ωB97M-V//ωB97X-D3(BJ) run on gas-phase dissociation CF3CH2OCF2CHF2⁺ → CHF2CF2O⁺ (rearranged) + CF3CH2, parent molecule: 1,1,2,2-tetrafluoroethyl 2,2,2-trifluoroethyl ether (remark: not checked against measurements) finished: dissociation energy at 0 K = 0.22 eV
ωB97M-V//ωB97X-D3(BJ) run on breakup of free SiCl2(AsH3)⁺ into the AsH3⁺ fragment ion and its neutral partner SiCl2 (remark: not checked against measurements) finished: dissociation energy at 0 K = 1.86 eV
ωB97M-V//ωB97X-D3(BJ) run on gas-phase dissociation AlH(OMe)⁺ → Al(OMe) + H⁺ (remark: not checked against measurements) finished: dissociation energy at 0 K = 8.03 eV
ωB97M-V//ωB97X-D3(BJ) run on the gas-phase dissociation AlMe2F⁻ → AlMe2 + F⁻ (remark: not checked against measurements; the ion is at best metastable) finished: dissociation energy at 0 K = 3.60 eV
ωB97M-V//ωB97X-D3(BJ) run on gas-phase dissociation GeHEt3⁺ → GeEt3⁺ + H (remark: not checked against measurements) finished: dissociation energy at 0 K = 1.03 eV
ωB97M-V//ωB97X-D3(BJ) run on gas-phase dissociation C2H5Cl⁻ (in loosely held pieces) → CH2ClCH2⁻ (as loosely held pieces) + H, parent molecule: chloroethane (remark: not checked against measurements) finished: dissociation energy at 0 K = 1.51 eV
ωB97M-V//ωB97X-D3(BJ) run on gas-phase reaction Si(SiCl3)Cl⁺ → Si(SiCl3)⁺ (rearranged) + Cl (remark: not checked against measurements) finished: dissociation energy at 0 K = 3.03 eV
ωB97M-V//ωB97X-D3(BJ) run on gas-phase dissociation GaMe2(NH3)⁺ → GaMe2 + NH3⁺ (remark: not checked against measurements) finished: dissociation energy at 0 K = 5.78 eV
ωB97M-V//ωB97X-D3(BJ) run on gas-phase dissociation In(allyl)3⁺ → In(allyl)2 + allyl⁺ (remark: not checked against measurements) finished: dissociation energy at 0 K = 2.91 eV
ωB97M-V//ωB97X-D3(BJ) run on gas-phase dissociation AlH2(OSiMe3)⁻ → AlH(OSiMe3)⁻ + H (remark: not checked against measurements) finished: dissociation energy at 0 K = 2.46 eV
ωB97M-V//ωB97X-D3(BJ) run on breakup of free GeCl2(CO)⁺ into the CO⁺ fragment ion and its neutral partner GeCl2 (remark: not checked against measurements) finished: dissociation energy at 0 K = 4.77 eV
ωB97M-V//ωB97X-D3(BJ) run on the gas-phase dissociation Si(OMe)2⁺ → Si(OMe) + OCH3⁺ (rearranged) (remark: not checked against measurements) finished: dissociation energy at 0 K = 3.38 eV